DFT results

1. LaPb₂NbO₆ (Amm2): MACE-MPA-0+D3(BJ) (machine-learned potential) average volume per atom 17.8 Å³ per atom
2. CSiO₄ (P321): LDA conduction-band effective mass 1.96 m0
3. Mg₃ZnCd₂S₃Se₃ (Cm), uniaxial [010] strain of -1.5%: GGA-PBE conduction-band effective mass 0.17 m0
4. Co₂PtPd (Cmmm): GGA-PBE average volume per atom 13.4 Å³ per atom
5. GeSi₅C₅Sn (R3): GGA-PBE lowest optical-branch frequency at the BZ center (negative for an imaginary mode) 139.7 cm^-1, relative permittivity εr (electronic contribution, averaged over directions) 9.393, directionally averaged long-wavelength refractive index 3.065, ne − no 0.041
6. niobium dioxide (NbO₂), sheet: GGA-PBE work function 7.05 eV
7. molybdenum diselenide (MoSe₂), sheet, strained +0.5% along both in-plane axes: GGA-PBEsol lowest optical-branch frequency at the BZ center (negative for an imaginary mode) 167.0 cm^-1
8. GeSi₂N₄ (P2₁/m), biaxially strained by -0.8% in the (001) plane: PET-MAD-S 1.6 (machine-learned potential) E_strained − E_unstrained 1.848 meV per atom, mean in-plane stress σ∥ (positive = tensile) -3.448 GPa